First-principles data

With vdW-DF2, we obtain for TaPtSe4 (P-3m1) (P-3m1 order with 50% unlike pairs) (remark: doubtful: the cell's symmetry or starting geometry may have kept it from a lower structure) a density of states within about 0.4 eV of the Fermi level of 0.467 states/eV per atom.